Calculated properties

Task: estimate the HSE06 ΔSCF on r2SCAN+rVV10 geometries result for a surface Zr atom (bonded to 6 O, and to F of the adsorbate; 1.6 Å below the adsorbate-free surface's top heavy atom) beside intact adsorbed XeF2 on hydroxylated monoclinic ZrO2(-111), with 4.5 bridging OH per nm² (coverage 0.75 per nm²) (remark: its lab check passed, but had no case like this; at best metastable, as a reacted form is lower; less sure for a transition metal in a compound).
Answer: Zr 3d5/2 relative binding energy (substrate line set to zero) -0.16 eV